Simulation summary

HSE06 run on TaMn2Ge [Fm-3m, cubic], (1 1 0)-oriented surface, slab thickness = 6.2 Å finished: computed Eg = 0.00 eV
HSE06 run on CaMgIn [P4/nmm, tetragonal], (0 0 1)-oriented surface, slab thickness = 16.4 Å (remark: doubtful) finished: workfunction = 2.95 eV
HSEsol run on TaSn2 [I4/mcm], neutral Ta-on-Sn antisite, 24-atom cell finished: average DOS within approximately ±0.4 eV of the Fermi level = 0.367 states/eV per atom
HSE06 run on SrGe, (001) film, about 10 Å thick, with Ca for the outermost Sr (remark: doubtful: this k-mesh is coarse for a metal) finished: workfunction = 3.58 eV